Simulation summary

[r2SCAN+rVV10] individual K atom on a free-standing 1H-WSe2 monolayer in which O occupies one Se site of the upper Se plane, where it lands from below (remark: the spin state depends on the k-mesh): Hirshfeld-partitioned spin magnetization on K = 0.00 μB, total spin moment of the cell = 1 μB